hybrid DFT (HSE06) gives BN (boron nitride) (Fmm2, #42) (+2.4% axial strain in the [100] direction) (remark: doubtful: it includes the strain energy of another functional's geometry) an energy relative to the unstrained structure of 20.49 meV per atom.